transition-state theory on r2SCAN+rVV10 (no better than guessing on published processes) run on clean W(110) compared with amorphous HfO₂ with an OH density of 6.7 nm⁻², initial uptake of tetrakis(dimethylamido)hafnium after the inhibitor bis(dimethylamino)dimethylsilane (100 Pa; a layer with a one-molecule gap in each cell wherever it stays), precursor partial pressure 10 Pa (remark: this method missed its lab check on sticking probabilities; first steps on ideal surfaces, not a film's selectivity; one patch of a glass that a learned potential made; this approach missed its lab check on selectivity; uptake on HfO2 may be too high; uptake on W(110) may be too high) finished: log10 of the uptake rate ratio of W(110) to HfO₂ at 150 °C = 0.0, log10 of the uptake rate ratio of W(110) to HfO₂ at 250 °C = 0.0, log10 of the uptake rate ratio of W(110) to HfO₂ at 350 °C = 0.0